Computed values

- ordered Sc3Te0.5Se0.5 (space group No. 38): r²SCAN DOS near EF (about ±0.4 eV) 0.987 states/eV per atom, shear modulus (VRH average) 40.33 GPa, Young's modulus (Voigt–Reuss–Hill average) 101.8 GPa, formation energy referenced to the Cmcm phases of Sc3Se and Sc3Te 7.037 meV atom⁻¹, Poisson's ratio νH in the Hill approximation 0.262, longitudinal wave velocity of the polycrystalline aggregate 5.330 km s⁻¹